SnV (No. 139) by r2SCAN → logarithmic volume derivative of the magnetic moment 2.93, B 86.6 GPa
Ga4Pt4Rh5 (No. 87) by r2SCAN → reflectance at a wavelength of 450 nm 59 %, reflectance at a wavelength of 550 nm 61 %, reflectance at a wavelength of 633 nm 63 %, reflectance at a wavelength of 650 nm 64 %